Relaxed structures from a DFT study of interstitial O near the interface of amorphous HfO2 on amorphous In2O3

They can include metastable forms and reference structures, such as a clean host or a free molecule. Learned potentials proposed many of the starting structures, and made any amorphous part.

A periodic cell (Hf80In104O317), relaxed in HSE06:
501
Lattice="11 11 0 -11 11 0 0 0 26.2338" pbc="T T T"
O -0.154 9.51 0.004
O -0.12 20.509 0.029
O -3.24 14.72 0.119
Hf -3.292 8.13 0.217
Hf -5.465 5.524 0.303
O -1.488 7.182 0.305
Hf 7.725 8.123 0.262
O 5.777 9.444 0.321
O -5.225 9.473 0.299
O -1.465 18.211 0.327
O -0.015 4.566 0.391
O -0.083 15.539 0.436
Hf -5.301 16.439 0.375
In 1.839 5.648 0.499
O 3.967 6.388 0.517
O 3.834 17.466 0.501
O 1.016 11.844 0.583
O -9.971 11.864 0.58
In 1.743 16.661 0.612
In -1.216 11.236 0.658
In 9.811 11.232 0.672
O -3.307 11.94 0.792
O 7.711 11.872 0.761
O 2.697 3.665 0.999
O 2.674 14.667 0.978
O -8.252 9.73 1.099
O 2.704 9.695 1.11
In 4.181 8.274 1.307
In 0.731 2.915 1.423
In -6.799 8.301 1.381
In 5.707 11.349 1.416
In -5.307 11.364 1.418
In 0.721 13.884 1.407
O -4.525 7.146 1.58
O 6.625 7.052 1.638
O -2.377 9.391 1.647
O -7.246 12.3 1.633
O 3.759 12.286 1.6
O 8.649 9.388 1.695
O -1.118 1.98 1.937
In -0.237 8.311 1.863
O -1.125 12.959 1.95
In -0.266 19.324 1.909
O 1.53 7.169 2.023
In 7.906 13.855 2.022
In -3.086 13.866 2.142
O 5.522 15.642 2.085
O 1.536 18.253 2.075
O -5.405 15.594 2.176
In -8.914 11.17 2.461
In 2.091 11.167 2.456
O 6.078 13.049 2.632
O -4.912 13.007 2.698
In -6.806 14.087 2.713
In 4.173 14.086 2.688
O 0.932 4.694 2.897
O 0.995 15.77 2.892
O -2.817 4.696 3.135
O 0.226 10.119 3.057
O 0.233 21.131 3.071
O -2.749 15.676 3.192
O 1.304 1.947 3.312
O 4.237 7.595 3.318
In -3.519 9.288 3.323
O -5.393 10.213 3.263
O 5.661 10.244 3.27
O 1.339 12.967 3.291
In -4.644 6.033 3.415
O -6.735 7.525 3.374
In 7.509 9.261 3.373
In -4.465 16.955 3.481
In -0.875 5.361 3.583
In 2.388 6.45 3.738
O -0.971 7.446 3.68
In -0.839 16.344 3.655
O -0.961 18.437 3.738
In 2.347 17.452 3.791
In -0.752 1.507 3.991
In -0.719 12.481 3.972
O 3.469 4.553 4.144
O 8.216 13.029 4.077
O -2.756 12.998 4.162
O 3.468 15.54 4.156
O -3.833 7.633 4.402
O 7.189 7.622 4.479
O -8.323 10.581 4.518
O 2.661 10.582 4.509
In 1.58 3.607 4.629
In -4.693 11.981 4.613
In 6.317 11.986 4.585
O 4.324 13.054 4.639
O -6.691 13.069 4.673
In 1.565 14.623 4.658
In -6.779 9.078 4.841
In 4.237 9.089 4.813
O -0.566 14.449 4.792
O -0.609 3.475 4.888
In 0.783 9.585 5.028
O -3.139 10.45 4.976
O 7.92 10.498 4.961
In 0.797 20.605 5.041
O 2.242 8.049 5.218
In -2.89 3.76 5.269
O 2.246 19.048 5.265
O -4.688 5.111 5.367
O -4.622 16.071 5.443
O 1.276 5.604 5.511
In -2.733 14.637 5.506
In -2.093 7.558 5.566
O 1.253 16.596 5.567
In -2.04 18.533 5.641
O -0.288 0.478 5.702
O -1.807 5.544 5.659
O -0.298 11.456 5.698
O -1.766 16.512 5.718
In -6.229 14.77 5.828
In 4.749 14.758 5.81
O 5.098 10.738 6.117
In -7.816 11.915 6.145
In 3.211 11.892 6.123
O -5.921 10.755 6.168
O -4.344 13.447 6.224
O 6.665 13.497 6.189
O 1.798 2.565 6.406
O -0.684 8.885 6.428
O 1.819 13.541 6.414
O -0.625 19.892 6.449
O -6.376 7.983 6.634
O 4.628 7.978 6.607
In 9.015 10.546 6.681
In -2.022 10.559 6.677
In -0.23 4.819 6.833
In 2.609 6.739 6.9
In 2.578 17.737 6.981
O -3.424 7.859 7.15
In -0.251 15.943 7.052
O 4.136 5.268 7.197
In -5.034 6.378 7.172
In 5.998 6.39 7.175
O 7.606 7.919 7.187
O 4.145 16.25 7.212
O 4.21 13.374 7.447
O -1.361 14.103 7.427
In 0.327 12.608 7.539
O -6.813 13.405 7.476
In 0.346 1.58 7.571
O -9.09 10.928 7.621
O 1.871 10.908 7.594
O -1.162 3.131 7.687
In -5.322 9.407 7.873
In 5.758 9.372 7.857
In -5.013 12.416 7.873
In 6.037 12.445 7.868
O 7.419 10.829 8.045
O 1.508 5.007 8.095
O -3.609 10.785 8.085
O 1.572 16.019 8.135
O 1.495 7.694 8.351
O -0.893 11.121 8.398
O 10.159 11.067 8.405
O -0.901 17.436 8.365
O -1.203 5.995 8.459
In 2.963 14.612 8.55
In 2.945 3.651 8.579
O -3.834 5.183 8.626
In 0.41 9.411 8.552
O -3.696 16.18 8.564
O 1.686 18.685 8.567
In 0.393 20.266 8.615
O 4.718 10.946 8.924
O -6.296 11.017 9.004
In -2.832 7.224 9.067
O 5.932 7.659 9.078
O -5.058 7.754 9.114
In -2.708 18.185 9.075
In -2.263 14.463 9.35
O 1.516 2.17 9.371
In -2 3.973 9.409
O 1.555 13.134 9.365
In 0.602 6.176 9.519
In 2.717 11.329 9.57
In -8.321 11.361 9.618
O -4.395 13.425 9.584
O -1.407 8.835 9.657
O 6.495 13.308 9.679
In 0.716 17.038 9.748
O -1.419 19.868 9.697
O -0.472 15.264 9.928
In 8.667 10.833 9.994
O 4.096 4.341 10.094
In -2.411 10.79 10.052
In -4.908 15.526 10.144
O 4.025 15.182 10.185
In 6.036 15.346 10.186
O 1.461 9.899 10.366
O -9.589 9.963 10.429
O -0.303 4.53 10.506
O -1.612 1.865 10.616
O -1.714 12.749 10.61
O 6.735 9.948 10.735
In 5.639 11.708 10.816
O -4.392 10.088 10.861
In -5.46 11.944 10.859
In 0.385 2.659 11.142
In 0.46 13.904 11.136
O -3.079 7.327 11.163
In -5.349 7.981 11.174
In 5.729 7.986 11.151
O -3.05 18.279 11.166
O -3.102 4.256 11.262
O -7.422 7.42 11.283
O 3.609 7.396 11.275
O 3.682 11.95 11.326
O -7.426 12.24 11.326
O -3.119 15.254 11.258
O 0.585 7.062 11.361
O 0.462 18.175 11.445
O 1.664 15.809 11.533
O -5.249 5.849 11.688
O 5.8 5.898 11.727
In -1.252 8.224 11.731
In -1.308 19.263 11.81
O 1.976 4.21 11.887
In 2.032 8.572 11.859
In 1.994 19.593 11.879
In 3.745 5.391 11.965
In 3.662 16.404 11.953
O 9.034 10.274 12.06
O -2.065 10.173 12.17
In 8.306 13.545 12.406
In -2.652 13.583 12.402
O 6.764 12.135 12.47
O -4.288 12.29 12.48
In 0.271 5.312 12.651
In -3.334 5.853 12.685
In -3.278 16.825 12.735
O 0.932 1.446 12.816
O 1.178 12.777 12.772
O -0.751 14.672 12.833
O -0.749 3.555 12.966
In 3.221 13.09 12.974
In -8.028 13.416 13.036
In 0.241 16.518 13.01
In -3.993 10.335 13.118
O -6.422 14.696 13.12
O 4.423 14.701 13.111
O -5.179 8.655 13.187
O 5.817 8.722 13.159
O 0.193 8.947 13.188
O -1.433 6.675 13.26
In 7.216 10.253 13.26
O 0.197 20.04 13.311
In 10.431 10.942 13.425
O -1.481 17.779 13.395
O -7.891 9.103 13.543
O 3.088 9.039 13.577
In -0.87 10.656 13.809
O 9.203 12.505 14.046
O -1.686 12.561 13.992
O 7.166 14.439 14.127
O -3.704 14.556 14.128
O 4.041 6.068 14.17
O 4.021 17.09 14.183
O 1.469 15.123 14.316
O 1.661 3.738 14.426
O 0.923 6.281 14.437
O -7.324 12.061 14.546
O -4.17 5.986 14.554
O 3.675 11.953 14.623
Hf 0.19 13.621 14.551
O -4.238 17.05 14.563
Hf 0.102 2.595 14.667
Hf -6.508 8.115 14.746
Hf 4.541 8.084 14.709
O 8.77 9.34 14.694
O 0.838 17.575 14.739
In 2.218 10.394 14.83
In -8.733 10.509 14.782
Hf -5.532 15.339 14.78
Hf 5.406 15.341 14.789
Hf -0.473 7.679 14.914
O -2.003 9.196 14.933
O -4.017 11.296 15.103
O 0.517 11.499 15.101
Hf -0.508 19.069 15.149
O 0.486 0.53 15.222
O 6.87 11.341 15.176
Hf 2.484 5.451 15.483
Hf 2.431 16.531 15.532
Hf 7.913 13.207 15.608
Hf -3.026 13.252 15.566
O -1.277 14.626 15.626
O -1.365 3.593 15.672
O 1.039 8.744 15.701
O 6.184 8.431 15.832
O 1.222 19.937 15.752
O -4.851 8.361 15.855
O 3.593 14.877 15.919
O 3.672 3.881 15.969
O -7.129 9.793 16.046
O 3.833 9.733 16.082
O -1.664 6.454 16.203
Hf 4.932 11.613 16.214
Hf -6.071 11.654 16.151
O -5.064 13.597 16.184
O 5.887 13.619 16.25
O 3.301 7.202 16.281
O -1.733 17.552 16.258
O 3.333 18.231 16.334
Hf -3.779 6.853 16.403
Hf -3.811 17.848 16.433
Hf 8.084 10.079 16.512
Hf -2.821 10.146 16.612
O 9.107 11.838 16.627
O -1.841 11.942 16.581
O 0.952 13.398 16.552
O 0.817 2.447 16.708
O -5.26 5.391 16.658
O -5.268 16.393 16.691
O -0.947 20.395 16.947
Hf -1.574 15.737 17.246
Hf -1.609 4.693 17.304
O 1.738 5.083 17.337
Hf 2.244 8.549 17.327
O -0.815 9.839 17.317
Hf 0.053 0.735 17.439
O -4.745 10.698 17.429
O -2.97 14.277 17.419
O 1.734 16.06 17.372
Hf 2.284 19.568 17.397
O -2.993 3.225 17.496
O 6.251 10.706 17.508
Hf 0.083 11.739 17.48
O -7.397 12.175 17.545
Hf 2.569 3.114 17.621
Hf 2.558 14.116 17.621
O -2.972 8.377 17.703
O 3.719 12.2 17.67
O 7.834 8.375 17.776
O 1.68 10.475 17.776
O -9.511 10.404 17.982
Hf -4.762 15.015 17.977
Hf 6.224 15.018 17.972
O 0.659 7.496 18.141
O 0.682 18.5 18.122
O -3.334 5.641 18.213
O -3.309 16.633 18.22
O -6.595 14.387 18.548
O 4.386 14.501 18.538
O -0.394 4.471 18.811
O -0.389 15.433 18.776
Hf -1.018 8.623 18.894
O 8.499 10.363 18.857
O -2.667 10.458 18.943
Hf -1.048 19.616 18.851
O 1.491 1.673 18.995
O 1.486 12.651 18.97
O -0.93 1.561 19.076
Hf 6.588 9.659 19.14
O -0.935 12.546 19.129
O 3.125 8.97 19.185
O -7.734 9.08 19.194
Hf -4.519 9.772 19.171
Hf 1.206 5.822 19.34
Hf 1.203 16.816 19.343
O 5.829 7.838 19.393
O -5.112 7.89 19.407
Hf 2.943 11.13 19.354
Hf -8.107 11.199 19.378
O 2.091 3.903 19.592
O 2.12 14.88 19.632
O 3.128 17.294 19.556
O 3.202 6.138 19.667
O -6.051 10.928 19.8
O -1.948 7.17 19.942
O 4.954 10.649 19.945
O -1.939 18.187 19.929
O -4.946 15.617 19.957
Hf 0.236 2.926 20.146
O 6.154 15.455 20.061
Hf -3.843 6.394 20.205
Hf 0.234 13.923 20.153
Hf -3.855 17.397 20.19
O -0.524 9.906 20.33
O -0.478 20.902 20.286
Hf -6.977 7.664 20.51
Hf 4.021 7.657 20.509
Hf 8.946 11.582 20.461
Hf -2.14 11.66 20.512
Hf 4.108 14.641 20.505
Hf -6.946 14.905 20.462
O 0.495 7.426 20.626
O 7.211 12.771 20.624
O -3.793 12.947 20.591
O 0.492 18.429 20.626
O 3.704 12.676 20.769
O -7.396 12.823 20.817
O 7.192 10.227 21.081
O 0.283 4.904 21.193
O -3.931 10.361 21.177
O -9.015 10.726 21.248
O 1.952 10.729 21.21
O 0.265 15.898 21.174
O -2.573 5.117 21.3
O -2.614 16.12 21.324
O -1.412 2.461 21.374
Hf -5.501 12.037 21.408
O -5.524 6.637 21.489
O 5.473 6.632 21.508
Hf 5.633 11.748 21.541
O -1.427 13.501 21.464
Hf 0.857 9.09 21.738
Hf -1.093 6.501 21.834
Hf 7.45 14.473 21.845
Hf -1.091 17.526 21.847
Hf 0.863 20.075 21.754
O 1.081 2.461 22.017
O 3.122 4.766 22.028
O -3.211 7.569 22.002
O 2.782 8.073 22.037
O 1.122 13.446 21.976
O -5.672 14.102 22.01
Hf -3.494 14.507 22.021
O 3.237 15.705 21.955
O -3.198 18.574 22.04
O 5.389 13.84 22.14
O 2.799 19.066 22.052
O -1.717 11.135 22.448
O 9.331 11.095 22.405
O -0.987 8.49 22.643
O -0.977 19.495 22.655
O 4.267 10.93 22.757
O -6.605 11.048 22.759
Hf -8.493 12.087 22.811
Hf 2.492 12.054 22.807
Hf -2.917 9.482 22.85
Hf 8.051 9.537 22.911
Hf 1.308 4.44 23.031
Hf 1.37 15.445 22.976
O 0.731 17.462 23.135
O -4.538 4.785 23.192
O 0.676 6.464 23.188
Hf -0.759 1.756 23.305
O -4.336 12.348 23.275
O -4.536 15.799 23.309
Hf -4.559 6.812 23.371
Hf 6.422 6.833 23.377
Hf -0.725 12.786 23.361
O 6.786 11.31 23.545
O 8.211 13.76 23.534
Hf 4.418 4.42 23.622
O -4.858 8.842 23.637
O 6.141 8.852 23.641
Hf 4.454 15.377 23.606
O 1.139 9.027 23.825
O -10.154 11.581 23.832
O 0.836 11.573 23.834
O -7.985 13.829 23.829
O 3.05 13.792 23.791
O -2.563 14.132 23.773
O -1.732 6.239 23.918
O 4.502 6.46 23.913
O -3.978 11.126 23.95
O -1.666 17.229 23.933
O 1.144 20.009 23.855
O -0.245 3.617 24.019
Hf 2.594 7.313 23.998
O 4.552 17.429 23.977
Hf 2.596 18.278 24.026
O -0.036 14.586 24.073
O 2.475 5.223 24.543
O 2.528 16.199 24.472
Hf -6.016 10.273 24.599
Hf 5.014 10.302 24.564
Hf -0.536 7.844 24.694
Hf -0.538 18.853 24.719
O -2.43 8.956 24.779
O 8.575 8.98 24.811
O -7.515 8.921 24.934
O 3.492 8.916 24.943
O -7.85 11.445 24.86
O 3.14 11.439 24.885
O 9.367 12.093 25.046
O -1.632 12.261 25.117
Hf 7.441 12.734 25.109
Hf -3.574 12.944 25.235
In -1.574 15.601 25.235
In -1.592 4.683 25.306
O -4.113 6.555 25.392
O -4.132 17.609 25.394
Hf 1.741 10.128 25.542
Hf -9.262 10.156 25.533
O -5.999 14.885 25.51
O 4.987 14.88 25.509
O 1.259 7.351 25.61
O -5.535 12.147 25.644
O 5.487 12.11 25.608
O 1.235 18.27 25.605
In -7.429 13.255 25.89
In 3.555 13.253 25.875
O -3.134 3.569 26.199

A periodic cell (Hf80In104O317, charge -1, net moment 1 μB), relaxed in HSE06:
501
Lattice="11 11 0 -11 11 0 0 0 26.2338" pbc="T T T"
O -0.16 9.503 0.003
O -0.119 20.514 0.019
O -3.307 14.759 0.119
Hf -3.291 8.102 0.236
Hf -5.4 5.478 0.33
O -1.473 7.152 0.312
Hf 7.73 8.125 0.264
O -5.235 9.423 0.336
O 5.785 9.435 0.326
O -1.452 18.215 0.326
O 0 4.577 0.404
Hf -5.232 16.375 0.355
In 1.879 5.643 0.48
O 4.016 6.351 0.51
O -0.091 15.54 0.458
O 3.887 17.415 0.486
O 1.026 11.828 0.587
O -9.986 11.877 0.581
In 1.768 16.635 0.558
In -1.233 11.224 0.658
In 9.805 11.233 0.671
O -3.315 11.939 0.789
O 7.705 11.887 0.767
O 2.693 3.652 1.012
O 2.672 14.652 0.971
O -8.294 9.741 1.089
O 2.72 9.681 1.111
In 4.182 8.236 1.285
In -6.88 8.283 1.312
In 0.726 2.918 1.428
In -5.307 11.346 1.415
In 5.706 11.331 1.423
In 0.722 13.869 1.397
O -4.424 7.036 1.586
O 6.671 7.032 1.64
O -2.374 9.38 1.65
O -7.253 12.286 1.643
O 3.762 12.277 1.604
O 8.658 9.403 1.69
O -1.123 1.981 1.947
In -0.221 8.287 1.85
O -1.122 12.953 1.943
In -0.234 19.314 1.886
O 1.558 7.157 2.017
In 7.898 13.842 2.037
O 1.581 18.238 2.033
In -3.102 13.845 2.098
O 5.535 15.598 2.117
O -5.405 15.583 2.179
In -8.92 11.175 2.461
In 2.094 11.154 2.452
O -4.922 12.996 2.7
O 6.08 13.017 2.654
In -6.806 14.077 2.709
In 4.172 14.064 2.701
O 0.933 4.688 2.916
O 1.004 15.771 2.902
O 0.238 10.097 3.051
O 0.245 21.113 3.068
O -2.808 4.672 3.161
O -2.762 15.643 3.214
O 1.297 1.942 3.323
O -6.726 7.528 3.323
O 4.262 7.57 3.313
In -3.513 9.284 3.326
O -5.382 10.22 3.293
O 5.665 10.224 3.283
O 1.343 12.959 3.288
In -4.631 6.012 3.431
In 7.522 9.251 3.367
In -4.484 16.957 3.474
In -0.873 5.355 3.592
In -0.845 16.332 3.629
In 2.401 6.434 3.733
O -0.959 7.44 3.682
O -0.94 18.426 3.716
In 2.359 17.434 3.765
In -0.751 1.504 3.999
In -0.72 12.473 3.965
O 3.472 4.546 4.148
O -2.758 12.971 4.141
O 8.221 13.016 4.096
O 3.472 15.532 4.162
O -3.834 7.629 4.408
O 7.207 7.613 4.475
O -8.314 10.571 4.522
O 2.671 10.572 4.509
In 1.585 3.599 4.638
In -4.688 11.975 4.607
In 6.324 11.971 4.596
O 4.324 13.047 4.651
O -6.697 13.066 4.678
In 1.562 14.617 4.657
In -6.762 9.068 4.807
In 4.25 9.08 4.797
O -0.572 14.44 4.785
O -0.605 3.468 4.909
In 0.79 9.571 5.019
O -3.128 10.431 4.987
O 7.926 10.481 4.964
In 0.809 20.59 5.033
O 2.254 8.038 5.208
O 2.26 19.028 5.238
In -2.88 3.749 5.287
O -4.683 5.105 5.382
In -2.746 14.644 5.446
O -4.63 16.077 5.438
O 1.282 5.599 5.52
In -2.089 7.56 5.564
O 1.255 16.587 5.571
In -2.027 18.524 5.63
O -0.281 0.467 5.704
O -1.804 5.544 5.666
O -0.286 11.448 5.691
O -1.762 16.506 5.707
In -6.227 14.766 5.827
In 4.75 14.753 5.817
O 5.107 10.741 6.126
In -7.809 11.907 6.146
In 3.212 11.884 6.124
O -5.905 10.771 6.181
O -4.337 13.454 6.212
O 6.665 13.494 6.198
O 1.804 2.56 6.417
O -0.67 8.877 6.431
O 1.823 13.535 6.413
O -0.613 19.88 6.442
O -6.363 7.989 6.609
O 4.638 7.978 6.597
In 9.022 10.531 6.681
In -2.008 10.556 6.678
In -0.226 4.816 6.837
In 2.615 6.734 6.895
In -0.252 15.933 7.042
In 2.572 17.726 6.964
O 4.139 5.267 7.198
In -5.033 6.381 7.17
In 6.006 6.389 7.168
O -3.417 7.858 7.151
O 7.618 7.917 7.182
O 4.146 16.251 7.214
O -1.342 14.092 7.434
In 0.33 12.607 7.537
O -6.806 13.404 7.479
O 4.21 13.371 7.454
In 0.346 1.574 7.57
O -9.086 10.922 7.625
O 1.878 10.905 7.598
O -1.166 3.127 7.689
In -5.316 9.408 7.86
In 5.764 9.369 7.852
In -5.005 12.41 7.857
In 6.036 12.436 7.87
O 7.426 10.825 8.046
O 1.509 5 8.101
O -3.598 10.783 8.087
O 1.569 16.011 8.137
O 1.503 7.688 8.35
O -0.883 11.116 8.399
O 10.163 11.06 8.404
O -0.899 17.429 8.357
O -1.199 5.992 8.463
In 0.417 9.406 8.55
In 2.945 3.643 8.576
O -3.832 5.181 8.627
In 2.963 14.61 8.553
O -3.693 16.18 8.56
O 1.691 18.68 8.553
In 0.403 20.263 8.614
O 4.72 10.939 8.928
O -6.292 11.014 9.004
In -2.83 7.222 9.065
O 5.935 7.658 9.074
O -5.062 7.754 9.105
In -2.703 18.181 9.07
In -2.259 14.459 9.342
O 1.514 2.164 9.372
In -2.001 3.975 9.409
O 1.556 13.132 9.369
In 0.607 6.173 9.521
In 2.719 11.328 9.572
In -8.315 11.358 9.617
O -4.392 13.421 9.572
O -1.402 8.832 9.656
O 6.494 13.305 9.681
In 0.716 17.038 9.742
O -1.412 19.863 9.696
O -0.477 15.272 9.943
In 8.67 10.826 9.994
O 4.095 4.339 10.091
In -2.408 10.788 10.051
In -4.908 15.522 10.135
O 4.025 15.18 10.188
In 6.035 15.343 10.183
O 1.465 9.896 10.365
O -9.582 9.959 10.428
O -0.304 4.527 10.507
O -1.613 1.859 10.617
O -1.712 12.746 10.606
O 6.739 9.944 10.732
In 5.642 11.702 10.818
In -5.456 11.941 10.849
O -4.392 10.082 10.86
In 0.382 2.654 11.141
In 5.733 7.983 11.148
In 0.461 13.907 11.136
O -3.08 7.328 11.158
In -5.349 7.985 11.169
O -3.121 15.247 11.25
O -3.046 18.276 11.16
O -3.104 4.253 11.262
O -7.421 7.422 11.279
O 3.61 7.397 11.275
O 3.685 11.95 11.327
O -7.422 12.239 11.322
O 0.587 7.06 11.36
O 0.466 18.177 11.44
O 1.667 15.81 11.536
O -5.249 5.851 11.681
O 5.801 5.895 11.719
In -1.252 8.225 11.729
In -1.305 19.259 11.811
O 1.975 4.208 11.885
In 2.031 8.571 11.863
In 1.996 19.592 11.883
In 3.744 5.392 11.959
In 3.663 16.408 11.954
O 9.036 10.267 12.062
O -2.067 10.172 12.17
In 8.305 13.543 12.407
In -2.651 13.58 12.397
O 6.766 12.13 12.47
O -4.288 12.288 12.473
In 0.27 5.308 12.65
In -3.337 5.853 12.681
In -3.271 16.817 12.725
O 0.93 1.443 12.816
O 1.182 12.785 12.772
O -0.753 14.674 12.832
O -0.751 3.551 12.964
In 3.223 13.093 12.973
In -8.031 13.414 13.032
In 0.244 16.519 13.011
In -3.996 10.335 13.12
O -6.43 14.699 13.113
O 4.422 14.705 13.111
O -5.18 8.652 13.185
O 5.813 8.726 13.155
O 0.19 8.948 13.184
O -1.435 6.674 13.252
In 7.218 10.25 13.267
O 0.204 20.041 13.316
In 10.429 10.938 13.431
O -1.478 17.776 13.389
O -7.888 9.1 13.547
O 3.085 9.047 13.578
In -0.876 10.654 13.817
O 9.201 12.501 14.046
O -1.69 12.561 13.989
O 7.162 14.437 14.126
O -3.707 14.557 14.115
O 4.044 6.075 14.167
O 4.022 17.093 14.185
O 1.46 15.132 14.322
O 1.654 3.74 14.426
O 0.928 6.291 14.422
O -4.174 5.988 14.547
O -7.327 12.058 14.537
O -4.228 17.051 14.55
O 3.676 11.956 14.622
Hf 0.185 13.624 14.553
Hf 0.099 2.591 14.668
Hf 4.537 8.09 14.711
O 8.776 9.341 14.699
O 0.847 17.589 14.731
Hf -6.505 8.116 14.751
In 2.215 10.402 14.833
In -8.734 10.506 14.782
Hf -5.532 15.346 14.765
Hf 5.403 15.344 14.792
Hf -0.477 7.679 14.909
O -2.003 9.197 14.936
O -4.022 11.289 15.101
O 0.515 11.506 15.096
O 0.486 0.529 15.226
O 6.869 11.34 15.177
Hf -0.497 19.074 15.162
Hf 2.48 5.458 15.48
Hf 2.431 16.54 15.537
Hf -3.034 13.25 15.561
Hf 7.909 13.205 15.608
O -1.287 14.624 15.62
O -1.373 3.586 15.665
O 1.029 8.75 15.7
O 6.183 8.433 15.824
O 1.23 19.946 15.771
O -4.844 8.368 15.855
O 3.589 14.884 15.92
O 3.668 3.892 15.968
O -7.128 9.793 16.046
O 3.828 9.74 16.084
O -1.66 6.435 16.176
Hf 4.927 11.62 16.218
Hf -6.082 11.657 16.152
O -5.079 13.597 16.159
O 5.882 13.622 16.247
O -1.72 17.556 16.249
O 3.291 7.212 16.278
O 3.334 18.237 16.34
Hf -3.768 6.858 16.396
Hf -3.801 17.851 16.42
Hf 8.083 10.08 16.519
Hf -2.833 10.143 16.625
O 9.106 11.839 16.63
O -1.852 11.946 16.582
O 0.944 13.405 16.554
O 0.8 2.451 16.709
O -5.259 5.398 16.654
O -5.274 16.406 16.667
O -0.949 20.397 16.955
Hf -1.583 15.736 17.245
Hf -1.615 4.692 17.294
O 1.721 5.097 17.326
Hf 2.233 8.559 17.328
O -0.816 9.864 17.325
O -4.752 10.711 17.439
O -2.988 14.279 17.407
O 1.725 16.066 17.371
Hf 2.303 19.585 17.416
Hf 0.051 0.734 17.45
O -2.999 3.226 17.493
O 6.248 10.713 17.508
Hf 0.07 11.752 17.493
O -7.428 12.173 17.521
Hf 2.554 3.12 17.614
Hf 2.549 14.124 17.628
O -2.918 8.354 17.664
O 3.713 12.21 17.669
O 7.823 8.376 17.776
O 1.676 10.486 17.778
Hf -4.791 15.018 17.948
O -9.523 10.402 18.022
Hf 6.22 15.024 17.971
O 0.647 7.512 18.144
O 0.69 18.512 18.121
O -3.334 5.647 18.203
O -3.298 16.636 18.189
O -6.617 14.356 18.548
O 4.379 14.513 18.536
O -0.414 4.488 18.812
O -0.396 15.437 18.775
Hf -1.034 8.647 18.898
O 8.498 10.366 18.858
Hf -1.039 19.616 18.862
O 1.485 1.694 18.996
O -2.685 10.445 18.964
O 1.481 12.664 18.975
O -0.934 1.565 19.082
Hf 6.586 9.672 19.145
O -0.949 12.557 19.137
O 3.121 8.969 19.183
O -7.674 9.125 19.19
Hf -4.566 9.851 19.226
Hf 1.17 5.841 19.345
Hf 1.195 16.825 19.342
O -5.09 7.949 19.424
O 5.823 7.862 19.419
Hf 2.936 11.135 19.358
Hf -8.104 11.24 19.409
O 3.113 17.341 19.53
O 2.052 3.93 19.574
O 2.118 14.897 19.635
O 3.194 6.136 19.675
O -6.053 11.048 19.819
O -5.035 15.739 19.834
O -1.94 7.175 19.937
O 4.948 10.657 19.944
O -1.939 18.18 19.922
O 6.155 15.458 20.051
Hf 0.219 2.942 20.152
Hf -3.839 6.414 20.196
Hf 0.222 13.932 20.163
Hf -3.858 17.399 20.176
O -0.525 9.926 20.335
O -0.491 20.907 20.297
Hf 4.01 4.054 20.414
Hf -6.969 7.681 20.509
Hf 4.018 7.667 20.518
Hf 8.936 11.589 20.466
Hf -2.171 11.69 20.534
Hf 4.112 14.645 20.508
O 0.496 7.439 20.637
O 7.201 12.779 20.614
O -3.797 13.011 20.573
O 0.476 18.438 20.616
O 3.704 12.682 20.765
O -7.454 12.867 20.877
O 7.187 10.241 21.084
O 0.256 4.92 21.195
O -3.939 10.431 21.206
O -9.029 10.728 21.248
O 1.955 10.74 21.207
O 0.247 15.905 21.178
O -2.587 5.135 21.297
O -2.671 16.128 21.348
O -1.44 2.478 21.373
O -5.524 6.627 21.456
O 5.46 6.608 21.51
Hf 5.63 11.756 21.541
Hf -5.527 12.181 21.452
O -1.421 13.509 21.482
Hf 0.84 9.108 21.741
Hf -1.116 6.528 21.843
Hf 7.447 14.485 21.84
Hf -1.113 17.522 21.85
Hf 0.852 20.077 21.754
O -5.728 14.295 21.886
O 1.04 2.475 22.023
O 3.06 4.819 22.036
O -3.212 7.587 21.997
O 2.781 8.092 22.034
O 1.13 13.457 21.977
O 3.236 15.708 21.952
O -3.209 18.589 22.039
O 2.795 19.083 22.036
O 5.388 13.844 22.134
Hf -3.513 14.476 22.119
O 9.322 11.105 22.409
O -1.728 11.164 22.464
O -0.995 8.513 22.651
O -0.984 19.494 22.656
O 4.269 10.932 22.757
O -6.599 11.088 22.756
Hf -8.5 12.109 22.799
Hf 2.499 12.061 22.809
Hf -2.951 9.536 22.894
Hf 8.046 9.539 22.918
Hf 1.281 4.453 23.037
Hf 1.371 15.462 22.977
O 0.737 17.479 23.124
O -4.548 4.794 23.182
O 0.659 6.48 23.199
O -4.449 12.742 23.216
Hf -0.773 1.77 23.31
Hf -4.564 6.828 23.354
Hf 6.418 6.826 23.373
Hf -0.699 12.803 23.376
O -4.534 15.79 23.394
O 8.19 13.765 23.536
Hf 4.398 4.434 23.601
O -4.922 8.838 23.563
O 6.139 8.851 23.64
O 6.783 11.314 23.556
Hf 4.455 15.39 23.609
O 1.14 9.03 23.826
O -10.168 11.597 23.835
O 0.85 11.566 23.829
O -8 13.847 23.812
O 3.063 13.794 23.793
O -2.474 14.157 23.825
O 1.145 20.021 23.848
O -1.737 6.231 23.916
O 4.49 6.472 23.891
O -1.655 17.223 23.937
O 4.532 17.443 23.918
O -0.268 3.624 24.039
Hf 2.589 7.318 23.99
Hf 2.607 18.303 24.015
O 0.018 14.588 24.106
O -3.879 10.964 24.205
O 2.457 5.233 24.549
O 2.529 16.211 24.483
Hf -5.979 10.308 24.568
Hf 5.015 10.299 24.565
Hf -0.535 7.837 24.689
Hf -0.533 18.852 24.715
O -2.438 8.874 24.779
O 8.58 8.984 24.811
O -7.853 11.459 24.841
O -7.507 8.931 24.947
O 3.498 8.911 24.943
O 3.142 11.432 24.888
O 9.351 12.109 25.054
O -1.592 12.263 25.128
Hf 7.427 12.748 25.113
Hf -3.58 12.861 25.14
In -1.59 4.707 25.338
In -1.584 15.591 25.256
O -4.138 6.566 25.37
O -4.134 17.634 25.389
Hf 1.743 10.118 25.546
Hf -9.267 10.183 25.512
O -6.057 14.897 25.502
O 5.004 14.867 25.502
O 1.273 7.367 25.618
O 5.484 12.101 25.619
O 1.244 18.272 25.595
O -5.561 12.147 25.667
In 3.562 13.246 25.872
In -7.432 13.256 25.886
O -3.159 3.604 26.22
